DFT results

aqueous cleavage of the Ge-O bond in Ge(GeH₃)₃-OGeH₃ (cluster model of germanium's native oxide) by HF, plus 3 explicit H2O, etchant conc. 1 M, proceeding associatively
functional: ωB97M-V/SMD//B3LYP-D4
remark: this method missed its lab check; the change with temperature is unreliable; rough, as its top isn't a saddle
maximum Gibbs energy rise from the reactants or any minimum to a later transition state at 80 °C: 76.0 kJ/mol
per-bond log10 TST rate (rate in s⁻¹) for 1 M etchant at T = 80 °C: 1.6

HfZrO₄ (Pc), complex of a nitrogen-on-oxygen substitution and a titanium-on-hafnium substitution, ordered alloy, ground-state structure in each charge state
functional: DD-r²SCAN
remark: not checked against measurements
(3+/+) thermodynamic transition level above the valence band edge: 2.31 eV
pressure coefficient of the energy separation from the VBM up to the (+3/+1) level: -7 meV/GPa
d(EC − ET)/dp, +3/+1 level: 20 meV/GPa

gas-phase dissociation VCl3(OSiMe3) → VCl3 + OSiMe3
functional: ωB97M-V//ωB97X-D3(BJ)
remark: not checked against measurements
bond dissociation energy at 0 K: 3.85 eV

AlH3(N(CH3)3) adsorbed on Al-terminated γ-TiAl(110) precovered with 8.8 CH3 per nm², surface cell area 1.37 nm²
functional: optB88-vdW//rev-vdW-DF2
remark: the same calculation in rev-vdW-DF2 missed its lab check on clean surfaces; the surface itself rearranges; the layer rearranges into a lower form than its reference; it may split as it lands; the search may have missed a lower arrangement of the layer; may include a further rebuilding of the surface; the layer is metastable
adsorption energy E_ads (negative = bound): -1.49 eV
weakening of adsorption relative to the clean surface (positive if weaker): 0.33 eV

amorphous In-Ga-Zn oxide (In:Ga:Zn = 4:2:3), O atom (bonded to 3 In and 1 Zn; 2.85 Å from the defect) at an O vacancy holding one H (charge -1; as H on metal; the missing O was bonded to 1 In, 1 Ga and 1 Zn; nearest metals Ga at 1.8 Å, Zn at 2.5 Å, In at 2.6 Å, Zn at 3.0 Å and In at 3.5 Å)
functional: DFT-r2SCAN
remark: not checked against measurements; a learned potential made the glass; it may ionize in a larger cell; metals trap two of the electrons, and in HSE06 such forms are almost never as stable as charge +1; without the cell's charged background, about 0.2 eV higher per unit of positive charge; with the core hole its sign may differ
initial-state O 1s core-level binding energy shift relative to the O average in the defect-free film: 0.45 eV
initial-state O 1s core-level binding energy shift relative to the same atom in the defect-free structure: 0.04 eV

α-Al₂O₃ (R3̄c), complex of a calcium-on-aluminum substitution and a silicon-on-aluminum substitution, charge -2, atom: O with 1 Si at 1.67 Å, 2 Al at 1.83 to 2.02 Å and 1 Ca at 2.13 Å, 1.7 Å from the defect
functional: r²SCAN ΔSCF
remark: such values missed their lab check
O 1s binding energy shift with respect to the pristine bulk: -0.68 eV
O 1s BE shift due to initial-state effects, relative to the perfect lattice: -0.53 eV
screening contribution to the O 1s binding-energy shift with respect to the pristine crystal: -0.15 eV

amorphous oxide with a metal composition of In:Ga:Zn = 2:3:1, O atom (bonded to 1 In, 2 Ga and 1 Zn; 3.43 Å from the defect) at interstitial H (charge +1; as a hydroxyl; nearest metals Zn at 2.5 Å, Ga at 2.6 Å, In at 2.6 Å, In at 2.7 Å and In at 2.7 Å)
functional: DFT-r2SCAN
remark: not checked against measurements; a learned potential made the glass; without the cell's charged background, about 0.2 eV higher per unit of positive charge; with the core hole its sign may differ
initial-state O 1s core-level binding energy shift relative to the O average in the defect-free film: 0.13 eV
initial-state O 1s core-level binding energy shift relative to the same atom in the defect-free structure: 0.12 eV

MoC (P-6m2), Rh migration by the vacancy mechanism, on C's site, paired with a vacancy of C
functional: DFT-r2SCAN
remark: not checked against measurements; an upper bound; activation energies built on it missed their lab check
barrier to migration parallel to the (001) plane: 2.96 eV
upper bound on the migration barrier for three-dimensional diffusion: 4.51 eV
highest saddle-point energy for solute jumps, relative to the most stable solute–vacancy pair: 1.21 eV

hexagonal TiB₂ (P6/mmm), calcium-on-titanium substitution
functional: DFT-r2SCAN
Ca Bader charge: 1.13 e
magnetic moment on the Ca atom: 0 Bohr magnetons
Ω_rel: 7.9 Å³
minimum Ca-B distance: 2.43 angstrom
minimum Ca-Ti distance: 3.03 angstrom

monoclinic HfO₂, complex of a sulfur-on-oxygen substitution and a vacancy on the oxygen sublattice, O site (3 × Hf, 2.04–2.14 Å), q = -2
functional: DFT-r2SCAN
Bader partial charge q on one oxygen atom lying 3.9 Å from the defect center: -1.31 e
Bader partial charge q on one hafnium atom lying 4.2 Å from the defect center: 2.55 e
Bader partial charge q on one oxygen atom lying 4.2 Å from the defect center: -1.31 e
Bader partial charge q on one hafnium atom lying 4.4 Å from the defect center: 2.63 e

tetragonal GeO₂, complex of a gallium-on-germanium substitution and a silicon-on-germanium substitution, charge 0, spin 1/2, about Cs symmetry, nucleus: Ga with 6 O at 1.89 to 2.08 Å, part of the defect, 2.08 Å from the atom with the most spin
functional: r²SCAN on HSE06 geometries
e²qQ/h for ⁶⁹Ga: 12.7 MHz
integrated spin magnetization in the atom's Voronoi volume: -0.005 electrons

2H-WSe₂, vacancy on the selenium sublattice, total magnetic moment 0 μB for q = 0 and 1 μB for q = -1
functional: DD-r²SCAN
acceptor ionization energy (0/−): 1.13 eV
(0/−) thermodynamic transition level below the conduction band edge: 0.32 eV

monoclinic ZrO2 (P21/c), C on O's site next to Y on Zr's site, charge +2, spin 1/2, on the O site with 3 Zr at a mean 2.09 Å, about C1 symmetry, nucleus: Zr with 6 O at 2.04 to 2.32 Å and 1 C at 2.54 Å, 2.54 Å from the atom with the most spin
functional: DD-PBE0 on HSE06 geometries
remark: the isotropic part lacks core polarization
b(⁹¹Zr) (axial hf coupling, A∥ = a + 2b): -7.31 MHz

beta-Ga₂O₃, complex of an iron-on-gallium substitution and a zinc-on-gallium substitution, charge 0, spin 2, on the Ga site with 4 O at a mean 1.84 Å and the Ga site with 6 O at a mean 2.00 Å, about C1 symmetry, nucleus: O with 3 Ga at 1.86 to 2.06 Å and 1 Fe at 2.13 Å, 2.13 Å from the atom with the most spin
functional: DD-PBE0 on HSE06 geometries
¹⁷O isotropic hyperfine coupling constant: -10.7 MHz
anisotropic ¹⁷O hyperfine coupling constant b (A∥ = a + 2b): -2.98 MHz
eQV_zz/h at the ¹⁷O nucleus: -2.19 MHz
integrated spin magnetization in the atom's Voronoi volume: 0.059 electrons

aqueous reaction of the F⁻ ion with BF₂-OSi(OH)₃ (a cluster representing borosilicate glass) that breaks the B-O bond, plus 3 explicit H2O, etchant conc. 1 M, proceeding associatively
functional: ωB97M-V/C-PCM//B3LYP-D4
remark: this method missed its lab check
Gibbs free energy change for forming the intermediate adduct from the separated reactants at 25 °C: -58.4 kJ/mol

intermediate formed when WHCl₄ undergoes gas-phase ligand exchange with BH₃ to yield WH₂Cl₃ and BH₂Cl, doublet, with both the old and the new bonds, off the path
functional: ωB97M-V//ωB97X-D3(BJ) (ωB97X-V for some structures)
remark: not checked against measurements; strong spin-orbit coupling is left out
H_rel (298 K, separated reactants as zero): -85.2 kJ/mol

SnO₂(110) (rutile, fluorinated, F coverage 9.3 nm⁻²), reaction Sn* + 4 F* + 3 CH4(g) → Sn vacancy + SnF(CH3)3(g) + 3 HF(g) at a top Sn atom (originally bonded to 5 O and 1 F), 1.29 nm² surface cell
functional: ωB97M-V//r²SCAN+rVV10
remark: r2SCAN+rVV10 missed its lab check on which materials etch; sensitive to the slab's thickness
overall energy of reaction per atom etched: 7.83 eV

α-cristobalite SiO₂(101) surface with 4.9 NH₂ groups per nm², etch step (*O)Si(OH)3 + H2O(g) → *OH + Si(OH)4(g) (H2O breaking the last Si-O back bond; once the site has reacted with 2 H2O), 1.63 nm² surface cell
functional: HSE06-D3(BJ)//r²SCAN+rVV10
remark: the surface is metastable, as it has a lower form
computed pre-reaction bandgap of the thin slab with surface states: 6.09 eV
E_HOMO − E_vac of the slab before reaction: -6.80 eV
E_LUMO − E_vac of the slab before reaction: -0.72 eV
computed gap between the highest occupied and lowest unoccupied levels of the thin slab at the TS, including surface states: 6.23 eV
computed gap between the highest occupied and lowest unoccupied levels of the thin slab, surface states included, after the step and loss of any gaseous product: 5.89 eV
vacuum-aligned highest occupied level of the product slab, free of gaseous products: -6.59 eV

the aqueous conversion of [Ce(SO4)(OH)(H2O)7]⁺ (tricapped trigonal prismatic, singlet, ligand bound by 1 sulfuryl O) to [Ce(SO4)(OH)(H2O)6]⁺ (dodecahedral, singlet, ligand bound by 1 sulfuryl O), balanced by liquid water; ligand, in any protonation state: sulfate
functional: LC-ωPBE-D3(BJ)/SMD//B3LYP-D4 with no outer waters
remark: not checked against measurements
ΔG° at 25 °C: -17.9 kJ/mol

amorphous oxide with a metal composition of In:Ga:Zn = 1:4:1, Zn atom (bonded to 4 O; 2.93 Å from the defect) at an O vacancy holding two H (charge +2; as one H on metal and a hydroxyl; the missing O was bonded to 1 In, 1 Ga and 1 Zn; nearest metals Ga at 2.1 Å, Zn at 2.2 Å, In at 2.7 Å, Ga at 2.8 Å and Zn at 3.1 Å)
functional: DFT-r2SCAN
remark: not checked against measurements; a learned potential made the glass; without the cell's charged background, about 0.2 eV higher per unit of positive charge; with the core hole its sign may differ
initial-state Zn 1s core-level binding energy shift relative to the Zn average in the defect-free film: 0.06 eV
initial-state Zn 1s core-level binding energy shift relative to the same atom in the defect-free structure: 0.01 eV

silicon dangling bond back-bonded to three N atoms with an H atom added, near the interface of Si₃N₄ on the polar faces of Al₀.₂₅Ga₀.₇₅N, 5.1 Å deep in a-Si₃N₄ on N-face Al₀.₂₅Ga₀.₇₅N (0001̄), interface 2
functional: HISS
remark: one site in one model; a lower structure may be missing; a form with H as a separate proton is probably lower; not checked against measurements
H binding energy at fixed charge state q = 0 (free-atom reference, positive = bound): 4.10 eV
energy gain upon attaching an isolated hydrogen atom with the electron chemical potential at the VBM of Al₀.₂₅Ga₀.₇₅N: 1.89 eV

bixbyite In₂O₃, complex of a molybdenum-on-indium substitution and a vacancy on the indium sublattice, In sites with 6 O ligands, mean bond length 2.19 Å, and 6 O ligands, mean bond length 2.19 Å, net spin moment 0 μB when the charge is +2 and 1 μB when it is +1, metastable geometry at charge +1
functional: DFT-HSE06
remark: one charge is never the lowest (negative U); the host also self-traps holes; from an extrapolated curve; such barriers missed their lab check, and real ones can be far lower
Marcus barrier height for hole trapping at the defect with charge +1: 0.22 eV

zinc-blende InP (F-43m), C on P's site next to P on In's site, charge +1, C3v symmetry, local vibrational mode: the highest of 8 found about its light atoms, mainly a stretch of P-C
functional: DFT-r2SCAN
remark: further local modes may be missing
proportion of the vibrational mode's kinetic energy localised on the carbon of the defect: 0.80
proportion of the vibrational mode's kinetic energy localised on the phosphorus of the defect: 0.20
angular deviation from ⟨111⟩ of the motion of the carbon atom in the defect: 0 degrees

Si(110) slab with H atoms on the remaining surface sites, band of the Ge-Si stretch of SiH2 bonded to C and Ge (one mode per cell) at the reacting site after the step SiH3CH3(g) → SiH2CH3* + H* (at two bonded surface atoms (bare Ge and bare Ge)), cell area 1.3 nm²
functional: r²SCAN+rVV10
remark: the product may have lower forms; less sure, as it couples to atoms that were held
harmonic frequency: 337 cm⁻¹
harmonic freq. (deuterated, H → D): 323 cm⁻¹

reaction Ru(cymene)(chd)* → Ru(cyclo[C(CH(CH2)(CH3))CHCHC(CH3)CHCH])(chd)* + H* on Ru(10-15) precovered with 11.8 H per nm², 1.69 nm² cell, chd: 1,3-cyclohexadiene, cymene: p-cymene
functional: r²SCAN+rVV10//rev-vdW-DF2
remark: the same calculation in rev-vdW-DF2 missed its lab check on clean surfaces' barriers; an adsorbate's ring lies on the surface, and has nearly left its metal; an adsorbed state may be short-lived; it may split as it lands; the barrier may be far too high, as the path may not begin at the reactant's lowest pose
intrinsic activation energy of the surface step, from the adsorbed reactant: 1.21 eV

reaction MoH2Cp2* → MoH2(cyclo[CCHCHCHCH])(Cp)* + H* on Si-terminated tetragonal MoSi2(112) precovered with 4.8 I per nm², surface cell area 1.65 nm²
functional: harmonic transition-state theory on optB88-vdW//rev-vdW-DF2
remark: the same calculation in rev-vdW-DF2 missed its lab check on clean surfaces' barriers; the surface itself rearranges; the layer rearranges into a higher form than its reference, and a lower one may exist; may be too fast, as any rise to the separated fragments isn't counted
log10(k1/s⁻¹), forward step, T = 200 °C: 3.2
log10(k1/s⁻¹), forward step, T = 300 °C: 4.8
log10(k1/s⁻¹), forward step, T = 400 °C: 5.9

the aqueous conversion of [ReO3(H2PO4)(H2O)2] (distorted octahedral, singlet, ligand bound by 1 phosphoryl O, protonated at phosphoryl O ×2) to [ReO3(H3PO4)(OH)] (trigonal bipyramidal, singlet, ligand bound by 1 phosphoryl O, protonated at phosphoryl O ×3), balanced by liquid water; ligand, in any protonation state: phosphate
functional: LC-ωPBE-D3(BJ)/SMD//B3LYP-D4 with no outer waters
remark: not checked against measurements
ΔG° at 25 °C: -5.3 kJ/mol

β-ZrF₄(100) with one extra ZrF₄ unit, ligand transfer F* + SiCl4 → Cl* + SiFCl3, which hands Cl to the added Zr atom (originally bonded to 6 F; already with 2 Cl in place of as many F), 1.54 nm² surface cell
functional: RPBE//r²SCAN+rVV10
remark: r2SCAN+rVV10 missed its lab check on barriers
intrinsic barrier from the adsorbed state: 1.15 eV
apparent activation barrier relative to the separated reactants: 1.92 eV
reverse reaction barrier with the products still adsorbed: 0.59 eV

reaction AlH3(N(CH3)3)* → AlH2(N(CH3)3)* + H* on Ir(111) precovered with 3.1 acac per nm², 1.61 nm² cell, acac: acetylacetonate
functional: rev-vdW-DF2
remark: the layer has a lower arrangement that the search missed; the layer rearranges into a higher form than its reference, and a lower one may exist; the search may have missed a lower arrangement of the layer
r(Al···H) of the scissile bond in the transition structure: 2.63 angstrom
ν_imag of the transition state (magnitude, slab frozen): 372 cm⁻¹
net Bader charge of the adsorbate at the transition state: 1.75 e
ZPE(TS) − ZPE(reactant state): -0.07 eV

NbC (Fm-3m), Mn migration by the vacancy mechanism, on C's site, paired with a vacancy of C
functional: DFT-r2SCAN
remark: not checked against measurements
vacancy–solute binding energy, positive for attraction: 0.21 eV

interstitial H near the interface of amorphous Al2O3 on bixbyite In2O3(001), 1.2 Å into the amorphous Al2O3 from interface 1, bonded to 1 O at charge +1, bonded to 2 In at charge -1, Fermi level at the VBM of bixbyite In2O3, against H2 molecules
functional: HISS
remark: one site in one model; not checked against measurements
E_form(q = +1): -4.03 eV
E_form(q = 0): 2.47 eV

perovskite-phase SrZrO₃ with 1 magnesium substituted for zirconium and 1 oxygen vacancy for every 8 formula units, most favorable arrangement found, cell and ions relaxed, space group P1, referred to pseudo-cubic axes a ≤ b ≤ c
functional: DFT (LDA)
remark: the same calculation in PBEsol on the r2SCAN+rVV10 structure missed its lab check
electronic dielectric constant along a: 4.49
ε^∞_bb: 4.47
clamped-ion dielectric constant in the c direction: 4.48